Computed values

In₂GeI₄ in C2/m; PBEsol; v_t (polycrystal) 1.159 km s⁻¹; Debye temperature from elastic wave velocities 117.1 K
Cs₂Pb₂BrCl₅ in Cm; r2SCAN; volume per atom 35 Å³/atom